{"compound": "amorphous Ga-Zn oxide (Ga:Zn = 1:1)", "system": "O atom (bonded to 2 Ga and 1 Zn; 4.00 Å from the defect) at an O vacancy holding one H (charge +1; as H on metal; the missing O was bonded to 1 Ga and 3 Zn; nearest metals Zn at 2.0 Å, Zn at 2.0 Å, Ga at 2.1 Å, Zn at 2.1 Å and Ga at 3.2 Å)", "method": "r2SCAN meta-GGA", "remark": "not checked against measurements; a learned potential made the glass; without the cell's charged background, about 0.2 eV higher per unit of positive charge; with the core hole its sign may differ", "initial-state O 1s core-level shift (CLS) from the mean O binding energy in the defect-free film [eV]": -0.16, "initial-state O 1s core-level binding energy shift relative to the same atom in the defect-free structure [eV]": -0.08}
{"compound": "Ir(100) with adsorbed IrF₆", "method": "r2SCAN+rVV10//rev-vdW-DF2", "remark": "the same calculation in rev-vdW-DF2 missed its lab check", "E_ads (negative if bound) [eV]": -2.87, "formation energy referenced to solid Ir and gas-phase HF and H₂ [eV]": 3.03}
{"compound": "single Sr atom on freestanding 1H-phase MoSe₂ monolayer with both Se atoms removed from each of two neighbouring columns", "method": "RPBE on r2SCAN+rVV10 geometries", "remark": "the same calculation in r2SCAN+rVV10 missed its lab check", "E_sheet + E_free atom − E_sheet+atom at the most stable site [eV]": 2.90, "saddle-point energy for permeation relative to the free atom [eV]": -1.72, "energy at the most stable site relative to an adatom on the pristine sheet [eV]": -2.49, "energy relative to an adatom on the pristine sheet at the transition state for passing through [eV]": -1.31}
{"compound": "HfO₂ in the monoclinic P21/c phase, V substituting on 12.5% of cation sites and N on 6.25% of anion sites", "system": "stress-free, Hf₂₈V₄O₆₀N₄ SQS supercell, one configuration", "method": "r2SCAN meta-GGA", "remark": "not checked against measurements", "direction-averaged optical permittivity": 4.98}
{"compound": "monoclinic hafnium dioxide", "space_group": "P2₁/c, No. 14", "system": "indium at the hafnium position adjacent to niobium at the hafnium position, charge -1, spin 1/2, about C1 symmetry, nucleus: Hf with 7 O at 2.05 to 2.25 Å, 3.4 Å from the atom with the most spin", "method": "HSE06 hybrid DFT", "remark": "hardly checked against measurements for such a metal; the isotropic part lacks core polarization", "hafnium-177 hyperfine interaction tensor eigenvalue closest to zero [MHz]": 4.61, "intermediate-magnitude principal value of the ¹⁷⁷Hf hyperfine tensor [MHz]": 5.34, "hafnium-177 hyperfine interaction tensor eigenvalue farthest from zero [MHz]": 6.52}
{"compound": "rhombohedral lanthanum aluminum oxide", "space_group": "R3̄c, No. 167", "system": "oxygen vacancy, spin magnetic moments of 1 and 0 μB in charge states +1 and 0, respectively", "method": "HSE06 hybrid DFT", "configuration-coordinate difference ΔQ between the q = +1 and q = 0 equilibrium geometries [amu^½ Å]": 2.02, "maximum atomic displacement between charge states +1 and 0 [angstrom]": 0.10}
{"compound": "bare CoSi₂(111) slab whose topmost trilayer is Si–Co–Si", "system": "Sn atom (in Cl2Sn; bonded to 2 Cl, and to Co of the surface) of reacted SnCl4 (split into Cl2Sn (on Co and Si) and 2 × Cl (on Co and Si)), areal coverage of 0.91 per square nanometer", "method": "PBEsol ΔSCF on r2SCAN+rVV10 geometries", "remark": "not checked against measurements; other products may be lower", "shift in Sn 3d5/2 core ionisation energy (binding energy plus adsorbate-free surface work function) relative to tin attached to 4 Cl in SnCl₄ gas [eV]": -3.74}
{"compound": "amorphous In-Zn-O with In:Zn = 5:1", "system": "O atom (bonded to 2 In and 1 Zn at 1.93 to 2.11 Å), non-defective cell, melt-quench realization 7", "method": "HSE06 on r2SCAN geometries", "remark": "such values missed their lab check; a learned potential made the glass", "¹⁷O quadrupolar coupling constant C_Q [MHz]": 5.85}
{"compound": "Br-Si(100)(2×1) with one Si-Br bond on each dimer atom", "system": "one impact of a neutral 25 eV Xe atom, 0° incidence (along the normal), aimed 0.1 Å from the top Si atom, passing an Br 2.1 Å above the top at 0.77 Å and an Si at the top at 0.10 Å, slab temperature 0 K, depths from the uppermost host atom, positive into the slab", "method": "r2SCAN molecular dynamics", "remark": "one trajectory, not a mean", "depth of the impinging particle after 1.3 fs of simulation time [angstrom]": -6.27, "depth of the impinging particle after 11.6 fs of simulation time [angstrom]": -5.65, "depth of the impinging particle after 22.3 fs of simulation time [angstrom]": -5.00, "depth of the impinging particle after 33.3 fs of simulation time [angstrom]": -4.35, "depth of the impinging particle after 45.8 fs of simulation time [angstrom]": -3.72, "depth of the impinging particle after 48.8 fs of simulation time [angstrom]": -3.60}
{"compound": "Ni grown on Ni(111) by thermal ALD with Ni(EtCp)2 as the precursor and N₂O as the co-reactant", "system": "doses: 10 Pa for 2 s then 100 Pa for 10 s, with 5 s purges", "method": "a mean-field microkinetic model on optB88-vdW//rev-vdW-DF2 (worse than guessing on published processes)", "remark": "this model missed its lab check; the model has no sink for the precursor's carbon, so any that stays limits growth; self-limited growth, with solid C favoured; not yet steady", "net areal density of Ni atoms added per cycle at 200 °C [atoms/nm²]": 0.29}
{"compound": "the gas-phase dissociative ionization e⁻ + MnCp(CO)(SMe2) → Mn(CO)(SMe2)⁺ + Cp + 2 e⁻", "method": "B2GP-PLYP-D3(BJ)//ωB97X-D3(BJ)", "remark": "not checked against measurements; spin-contaminated", "thermochemical reaction threshold ΔE(0 K) [eV]": 8.92}
{"compound": "O vacancy near an interface of the HfO₂/SiO₂/Si(001) stack", "system": "3.6 Å into the amorphous HfO2 from interface 3, the second interface of SiO2 with HfO2, at a site bonded to 3 Hf, Fermi level at the VBM of Si, against O2 molecules", "method": "r2SCAN meta-GGA", "remark": "one site in one model; not converged with the cell's size; a lower structure may be missing; not checked against measurements", "formation energy (q = +2) [eV]": 5.93}
{"compound": "hydroxyl-terminated wurtzite ZnO(0001) with bridging OH at a surface density of 5.6 nm⁻²", "system": "surface Zn atom (bonded to 4 O; 1.3 Å below the adsorbate-free surface's top heavy atom; one of 3 alike) beside the adsorbed product of the step O-H* + InEt3 → O-InEt2* + C2H6, areal coverage of 0.92 per square nanometer", "method": "r2SCAN ΔSCF on r2SCAN+rVV10 geometries", "remark": "its lab check passed, but had no case like this; the slab has an unscreened polarization field; the slab's own field lowers the top's lines by roughly 0.2 eV against the substrate's; the product may have lower forms", "Zn 2p3/2 relative binding energy (substrate line set to zero) [eV]": 0.57, "initial-state contribution to the Zn 2p3/2 core-level shift relative to the substrate peak [eV]": 0.38}
{"compound": "scission of the Sn-O bond of Sn(CH₃)₂(OH)-OSn(OH)₂CH₃ by OH⁻ in aqueous medium, with Sn(CH₃)₂(OH)-OSn(OH)₂CH₃ a cluster model of a tin-oxo resist", "system": "3 additional explicit water molecules, 1 M etchant, hydrolysis", "method": "r2SCAN-D4/SMD//B3LYP-D4", "remark": "this method missed its lab check; no saddle was found, so a constrained structure stands in for it; includes the metal's uptake of water; the metal may hold too few waters; forms with a further bridge, which can be much lower, were left out", "ΔGTS relative to the free reactants for Sn–O bond scission at 25 °C [kJ/mol]": -19.6}
{"compound": "OH/NH-terminated β-Si₃N₄(0001) (6.0 and 6.0 nm⁻², respectively)", "system": "ordered monolayer of the silanetriol C11H27NO3Si (O-H* + R-Si(OH)3 → O-Si(OH)2R* + H2O, R = 11-aminoundecyl)", "method": "r2SCAN+rVV10 on rev-vdW-DF2 geometries", "remark": "this kind of calculation missed its lab check; the silanes aren't cross-linked", "optimal packing density in terms of energy per molecule, comparing 2 and 4 [molecules/nm²]": 2.00}
{"compound": "CuAu-I ordered As₂GaIn", "system": "silver at the gallium position, spin magnetic moments of 1 and 0 μB in charge states -1 and -2, respectively", "method": "HSE06 hybrid DFT", "remark": "such barriers missed their lab check, and real ones can be far lower", "classical electron capture barrier at charge -1 from the configuration coordinate diagram [eV]": 0.01, "Marcus electron-capture barrier, q = -1 [eV]": 0.01, "Marcus barrier for valence-band hole capture by the -2 charge state [eV]": 0.43}
{"compound": "Cu2O", "space_group": "Pn-3m", "system": "N on O's site next to Zn on Cu's site, in its lowest form at each charge", "method": "HSE06 hybrid DFT", "remark": "not checked against measurements", "lowest eigenvalue of the elastic dipole tensor in charge state 0 (positive for lattice expansion) [eV]": 0.5, "middle principal value of the elastic dipole tensor Pij at q = 0 (positive = expands the crystal) [eV]": 0.5, "largest principal value of the elastic dipole tensor in charge state 0 (positive for lattice expansion) [eV]": 1.1}
{"compound": "Al–As bond oxidation in Al(OH)₂(H₂O)-AsH₂ (AlAs cluster model) by aqueous Br₂", "system": "3 extra explicit H2O, [etchant] = 1 M, multistep oxidation pathway", "method": "ωB97M-V/C-PCM//B3LYP-D4", "remark": "this method missed its lab check; includes the metal's uptake of water; the metal may hold too few waters", "complexation free energy at 25 °C (reactant complex minus separated reactants) [kJ/mol]": -2.2, "G(INT1) − G(separated reactants), intact bond, split oxidant, metal with no new group other than water, 25 °C [kJ/mol]": -207.9, "ΔG(Int2) relative to separated reactants at 25 °C, with intact bond and no new group except water on the metal following oxidant splitting [kJ/mol]": -200.3, "G_rel of the 3rd TS (Al-As bond-breaking step, T = 25 °C, zero at isolated reactants) [kJ/mol]": -200.6, "relative Gibbs energy of the post-reaction complex (25 °C, separated reactants as zero) [kJ/mol]": -272.7}
{"compound": "one bismuth atom adsorbed on a graphene sheet", "method": "rev-vdW-DF2", "remark": "the same calculation in r2SCAN+rVV10 missed its lab check on barriers; a barrier under about 0.01 eV isn't resolved; the search for paths was incomplete", "surface migration energy by the hopping mechanism, easiest direction [eV]": 0.002}
{"compound": "bare r-SnO₂(110) (rutile phase)", "system": "surface Sn atom (bonded to 5 O, and to Cl of the adsorbate; 1.3 Å below the adsorbate-free surface's top heavy atom) beside reacted SiMe3Cl (split into C3H9Si (on O) and Cl (on Sn)), areal coverage of 0.78 per square nanometer", "method": "HSE06 ΔSCF on r2SCAN+rVV10 geometries", "remark": "its lab check passed, but had no case like this; its calibration, in a metal, may not carry over; other products may be lower; less sure, as electrons probably drifted into a level that the hole pulls down", "Sn 3d5/2 binding energy (referenced to the vacuum level of the adsorbate-free surface, calibrated to one measured line) [eV]": 493.41}
{"compound": "oxygen vacancy with an added fluorine atom near the interface of monoclinic HfO₂(001) deposited on amorphous SiO₂", "system": "0.6 Å into the a-SiO₂ from interface 1", "method": "HSE06 hybrid DFT", "remark": "one site in one model; its depth differs with its charge", "total spin magnetization in charge state -1 [Bohr magnetons]": 0.00, "nearest-neighbour distance of the F atom (F–Si), q = -1 [angstrom]": 1.620, "atomic charge of F in the intrinsic atomic orbital basis, charge state -1 [e]": -0.57}
{"compound": "cubic scandium trialuminide", "space_group": "Pm3̄m, No. 221", "system": "randomly distributed substitutional Zr on Sc sites, mean over directions with stationary atoms, defect-to-lattice-site ratio 12.0:100, or 48% of the scandium positions", "method": "LDA + Kubo-Greenwood on PBEsol geometries", "remark": "the extrapolation to zero broadening is over 20% unsure", "residual (zero-temperature) resistivity [μΩ cm]": 9.8, "residual electrical resistivity normalized by defect concentration [μΩ cm per % of sites]": 0.82}
{"compound": "Hf₀.₅Zr₀.₅O₂, tetragonal, S.G. P42/nmc, cation sites 6.25% Mg and 12.5% Ta", "system": "stress-free, Hf₁₃Zr₁₃Ta₄Mg₂O₆₄ SQS supercell, one configuration", "method": "r2SCAN meta-GGA", "remark": "not checked against measurements; the tetragonal cell is distorted, and is tetragonal only on average", "direction-averaged optical permittivity": 4.89}
{"compound": "zinc-blende InP", "space_group": "F-43m", "system": "N on P's site next to S on P's site, charge +1, Cs symmetry, local vibrational mode: the highest of 3, mainly a stretch of In-N", "method": "r2SCAN meta-GGA", "fraction of the mode's kinetic energy localized on the defect's N atom": 0.95, "mode kinetic energy fraction on In at 2.22 Å from the defect's N": 0.03, "angle of the mode eigenvector to a ⟨111⟩ axis at the defect's nitrogen atom [°]": 18}
{"compound": "H interstitial in amorphous Sn-Zn-O (Sn:Zn = 1:1)", "system": "realization no. 2 of the 155-atom cell", "method": "HSE06 + transition-state theory with r2SCAN prefactors", "remark": "a learned potential made the glass; the activation energy is too high, to judge by measurements on In-Ga-Zn oxides", "log₁₀(D / cm² s⁻¹) in charge state +1 at 100 °C": -17.1, "log₁₀(D / cm² s⁻¹) in charge state +1 at 200 °C": -13.9, "log₁₀(D / cm² s⁻¹) in charge state +1 at 300 °C": -11.9, "log₁₀(D / cm² s⁻¹) in charge state +1 at 400 °C": -10.5}
{"compound": "wurtzite aluminium nitride", "system": "boron at the aluminum position adjacent to yttrium at the aluminum position, charge 0, Cs symmetry, local vibrational mode: the 3rd highest of 3, mostly of atoms other than the defect's B, in a phonon gap", "method": "r2SCAN meta-GGA", "mode kinetic energy fraction on N at 1.55 Å from the defect B atom (higher value of 2 such neighbors)": 0.27, "fraction of the mode's kinetic energy on an N atom 1.55 Å from the defect's B (smaller fraction of 2 such atoms)": 0.26, "fraction of the mode's kinetic energy on a nearby Al atom": 0.07, "mode kinetic energy fraction on N at 1.47 Å from the defect's B": 0.02}
{"compound": "initially bare anatase TiO2(001), after adsorbing 5.5 HCl per nm²", "system": "1.28 nm² cell", "method": "RPBE//r2SCAN+rVV10", "remark": "a rebuilt layer, which a real surface needn't reach; the starting surface has a lower form", "surface-modification-induced change in vacuum level relative to the electrostatic potential at the slab center [eV]": 0.87}
{"compound": "α-cristobalite SiO2(101) with 4.9 single silanols per nm²", "system": "reaction Ge-O-H* + ZnEt2 → Ge-O-ZnEt* + C2H6 (next cycle's ligand exchange; following O-H* + GeCl4 → O-GeCl3* + HCl and then O-GeCl3* + H2O → O-GeCl2(OH)* + HCl and then O-GeCl2(OH)* + H2O → O-GeCl(OH)2* + HCl and then O-GeCl(OH)2* + H2O → O-Ge(OH)3* + HCl; the grafted Ge is bonded to one O of the surface), 1.63 nm² cell", "method": "r2SCAN+rVV10", "remark": "charges from the smooth valence density", "QTAIM charge on the reacting Zn atom at the transition state [e]": 1.01, "QTAIM charge on the reacting C atom at the transition state [e]": -0.31}
{"compound": "an extra Ta atom in amorphous Si2N2O", "system": "charge +2, Fermi level at mid-gap, mean over cells' lowest sites", "method": "r2SCAN+rVV10 on r2SCAN geometries", "remark": "not checked against measurements; a learned potential made the glass; the guest binds to a flaw of the glass in some cells", "heat of solution relative to bulk Ta [eV]": 2.85, "dissolution energy with respect to a free Ta atom [eV]": -5.45}
{"compound": "bcc niobium metal", "system": "substitutional sulfur atom", "method": "DFT (PBEsol)", "remark": "this method missed its lab check", "defect relaxation volume [Å^3]": -4.0}
{"compound": "reaction Ru(Me-amd)2(CO)2* → Ru(Me-amd)(CO)2* + Me-amd* on Ru(10-15) precovered with 5.9 O per nm²", "system": "1.69 nm² cell, Me-amd: N,N'-dimethylacetamidinate", "method": "optB88-vdW//rev-vdW-DF2", "remark": "the same calculation in rev-vdW-DF2 missed its lab check on clean surfaces' barriers; the layer rearranges into a higher form than its reference, and a lower one may exist; the search may have missed a lower arrangement of the layer; it binds differently on the clean surface", "difference in gas-referenced transition-state energy between the covered and clean surfaces (covered − clean) [eV]": 1.56}
{"compound": "HCOOH on GaN(0001) with 75% of top Ga sites capped by NH₂ and 25% by NH₃", "system": "non-dissociative adsorption, θ = 0.95 nm⁻²", "method": "r2SCAN+rVV10", "remark": "the slab has an unscreened polarization field; at best metastable, as a reacted form is lower in r2SCAN+rVV10", "shortest donor-H-to-acceptor distance in O-H···N hydrogen bonds from the adsorbate [angstrom]": 1.64, "largest Δd(O-H) on adsorption [angstrom]": 0.069, "largest Δd(C-O) on adsorption [angstrom]": -0.029, "largest Δd(C-H) on adsorption [angstrom]": 0.003}